First-principles data

At the r²SCAN+rVV10 level, single Cs atom on free-standing monolayer 1H-MoTe2 with one Te of the top layer substituted by O (at the energy maximum along the penetration reaction coordinate) shows a minimum Cs–Mo distance of 3.06 Å and a distortion energy of the sheet of 5.63 eV.